First-principles data

crystal, space group, theory, result
Fe6GaNiRh4, Pmmm, r2SCAN, largest atomic moment 3.40 μB; magnetisation 1.70 T; size of the spin polarisation at Fermi level 51 %; lead of parallel spins over the best other order 43 meV per magnetic atom
Cu9Mg8Fe3Sb4O27, P1, r²SCAN+U, bulk modulus 137 GPa
Si3SrW5, Pmma, r2SCAN, formation energy -0.2 eV per atom
LaO6Sc2Y, Pmc21, r2SCAN, calculated band gap 4.7 eV
galena (PbS), Fm-3m, "r²SCAN+rVV10, under hydrostatic pressure", bulk modulus under hydrostatic pressure 61 GPa
CsFeI3, C2/c, r²SCAN+U+rVV10, density 4.90 g/cm³; energy above competing phases -9 meV/atom
HMnSiTh, P4/nmm, r2SCAN, bulk modulus 93 GPa
Ga2S5SrZn, R-3c, r2SCAN, magnetic moment 0.0 μB per atom
CuSiW, P4/nmm, r2SCAN, volume 13 Å³ per atom
GaSb3SnZn, C222, r²SCAN+rVV10, formation energy -0.1 eV per atom
Bi5LaMn2Sn, P3m1, r²SCAN+rVV10, formation energy -0.3 eV per atom
LaN3Sc2, P-3m1, r2SCAN, density 5.53 g/cm³; energy above competing phases 178 meV/atom; cohesive energy 6.18 eV/atom